First-principles data

Sc4NiAs (space group P21/m)
functional: r²SCAN
crystal density: 4.44 g/cm³
energy above the convex hull of competing phases: 16 meV atom⁻¹
E_coh per atom: 4.64 eV atom⁻¹
D(EF): 0.65 per eV per atom

Ti2WOs3Si3 (space group Ima2)
functional: GGA-PBE
crystal density: 11.91 g/cm³
E_coh per atom: 6.99 eV atom⁻¹
D(EF): 0.61 per eV per atom

SrCdO2 (space group R-3m)
functional: r²SCAN+rVV10
crystal density: 6.56 g/cm³
energy above the convex hull of competing phases: 21 meV atom⁻¹
E_coh per atom: 4.41 eV atom⁻¹

KNa2BiF6 (space group R3)
functional: r²SCAN+rVV10
crystal density: 4.41 g/cm³
energy above the convex hull of competing phases: 36 meV atom⁻¹
E_coh per atom: 3.97 eV atom⁻¹

Ni2Mn3F10 (space group C2/m)
functional: GGA-PBE
crystal density: 4.22 g/cm³
energy above the convex hull of competing phases: 76 meV atom⁻¹
E_coh per atom: 4.24 eV atom⁻¹

MnCrO4 (space group P2/c)
functional: r²SCAN+U
crystal density: 4.58 g/cm³
D(EF): 0.011 per eV per atom

K2Zn3Te4 (space group P42/nnm)
functional: r²SCAN+rVV10
crystal density: 4.77 g/cm³
E_coh per atom: 2.65 eV atom⁻¹

Ta2VGeC (space group Cmcm)
functional: r²SCAN
crystal density: 11.98 g/cm³
E_coh per atom: 6.98 eV atom⁻¹
D(EF): 0.507 per eV per atom

BiSb (space group Imm2)
functional: r²SCAN+D4
crystal density: 8.27 g/cm³
energy above the convex hull of competing phases: 8 meV atom⁻¹
D(EF): 0.03 per eV per atom
observed: BiSb (R-3m): density 8.392 g/cm³ (284.15 K, specific gravity of Bi-Sb alloy)

C3N2S6 (space group P1)
functional: r²SCAN+D4
crystal density: 2.07 g/cm³
energy above the convex hull of competing phases: 381 meV atom⁻¹

Si2H5Cl3 (space group P21)
functional: r²SCAN+D4
crystal density: 1.50 g/cm³
energy above the convex hull of competing phases: -1 meV atom⁻¹

NaAu2Si2 (space group I4/mmm)
functional: r²SCAN
crystal density: 8.39 g/cm³
energy above the convex hull of competing phases: 72 meV atom⁻¹
E_coh per atom: 3.61 eV atom⁻¹
D(EF): 0.35 per eV per atom

Nb2InC MAX phase
functional: r²SCAN
crystal density: 8.21 g/cm³
energy above the convex hull of competing phases: -59 meV atom⁻¹
E_coh per atom: 6.24 eV atom⁻¹
D(EF): 0.42 per eV per atom
observed: density 8.29 g/cm³ (X-ray diffraction)

RbFeO2 (space group I-42d)
functional: r²SCAN
crystal density: 4.29 g/cm³
E_coh per atom: 4.56 eV atom⁻¹

Cs8Fe2O3Se4 (space group P-3m1)
functional: r²SCAN+rVV10
crystal density: 4.52 g/cm³
energy above the convex hull of competing phases: 16 meV atom⁻¹
E_coh per atom: 3.53 eV atom⁻¹

U2Fe2Sn (space group P4/mbm), without spin polarization
functional: r²SCAN
crystal density: 13.45 g/cm³
E_coh per atom: 4.60 eV atom⁻¹
D(EF): 0.355 per eV per atom

rock-salt NbC
functional: GGA-PBE
crystal density: 7.72 g/cm³
energy above the convex hull of competing phases: 24 meV atom⁻¹
E_coh per atom: 7.97 eV atom⁻¹
D(EF): 0.37 per eV per atom
observed: density 7.8 g/cm³ (fcc, pyrolytic deposit), cohesive energy 8.17 eV per atom (cubic, atomization energy from thermochemical data at 298 K)

Ni2In3 (space group P-3m1)
functional: r²SCAN
crystal density: 8.72 g/cm³
energy above the convex hull of competing phases: -21 meV atom⁻¹
E_coh per atom: 3.52 eV atom⁻¹
D(EF): 0.31 per eV per atom

SrP2O4F4 (space group C2/c)
functional: r²SCAN+rVV10
crystal density: 2.99 g/cm³
energy above the convex hull of competing phases: -12 meV atom⁻¹
E_coh per atom: 5.14 eV atom⁻¹

Sr2MnTeO6 (space group I4/m)
functional: r²SCAN+U
crystal density: 5.79 g/cm³
energy above the convex hull of competing phases: -44 meV atom⁻¹

Mn2TlSbTe (space group I4mm)
functional: r²SCAN
crystal density: 6.45 g/cm³
E_coh per atom: 3.02 eV atom⁻¹

CsLuOF2 (space group P4/mmm)
functional: r²SCAN+rVV10
crystal density: 7.04 g/cm³
energy above the convex hull of competing phases: 149 meV atom⁻¹
E_coh per atom: 5.56 eV atom⁻¹

LiAsSe2 (space group Cc)
functional: r²SCAN
crystal density: 4.36 g/cm³
energy above the convex hull of competing phases: -17 meV atom⁻¹
E_coh per atom: 3.02 eV atom⁻¹

stannite Cu2ZnSiTe4
functional: r²SCAN
crystal density: 5.71 g/cm³
energy above the convex hull of competing phases: 8 meV atom⁻¹
E_coh per atom: 3.11 eV atom⁻¹
observed: density 5.77 g/cm³ (stannite, 300 K, X-ray)